1. N on O's site near the interface of amorphous Al2O3 on ZnO(11-20), distance from interface 1 into the ZnO: 2.3 Å: HSE06 hybrid DFT (remark: one site in one model; shallow levels aren't counted; a more oxidized form may be more stable) charge state with minimum formation energy at the ZnO VBM 3 e, favored charge state under n-type-limit conditions, EF = EC of ZnO -1 e